DFT results

PbCd(BO3)2 (R-3) was studied in a calculation of effective masses (r2SCAN on HSE06+D3's structure, without spin-orbit coupling), where its hole mass in the lightest direction equals 1.32 mₑ, its hole mass in the heaviest direction equals 2.73 mₑ, its holes' distance to the next band at their edge equals 0.72 eV, its electrons' least distance to the next band, among the states near their edge equals 3.91 eV and its holes' least distance to the next band, among the states near their edge equals 0.40 eV.